DFT results

With RPBE ΔSCF on r2SCAN+rVV10 geometries, we obtain for a surface Ni atom (bonded to 4 Si; level with the surface's top heavy atom; one of 4 alike) of bare NiSi(010), in the setting Pnma, whose b is the shortest axis (remark: its lab check passed, but had no case like this; the thin slab distorts; the surface is metastable, as it has a lower form) a ΔBE(Ni 2p3/2) vs. the substrate peak of -0.81 eV.